Calculated properties

According to r2SCAN+rVV10, a C atom (in C5H7O2; bonded to 3 H and C; C-C 1.48 Å) of reacted acetylacetone (enol) (split into C5H7O2 (on Si) and H (on O)) on dehydrated amorphous SiO2 with strained, exposed Si sites and 1.4 free OH/nm² (adsorption density 0.69 nm⁻²) (remark: one small patch, and a learned potential made the glass; the surface is metastable, as it has a lower form; other products may be lower) has a C–H bond length of 1.09 angstrom and a height along the surface normal, measured from the adsorbate-free slab's topmost heavy atom of 2.5 angstrom.